Crystal; System; Method; Isotropic ¹³C hyperfine coupling constant [MHz]; b(¹³C) (where A∥ = a + 2b) [MHz]; Site spin magnetisation (Voronoi-cell integration) [electrons]; Atomic s spin population ρs (PAW sphere) [electrons]; Np↑ − Np↓ in the atom's PAW sphere [electrons]
4H-SiC; nitrogen substitutional on carbon neighboring interstitial nitrogen, 4H polytype, charge +1, spin 1/2, on the quasi-cubic site of C, about Cs symmetry, nucleus: C with 4 Si at 1.86 to 1.89 Å, 2.83 Å from the atom with the most spin, mean of 2 alike; HSE06; 14.6; 2.70; 0.024; 0.003; 0.013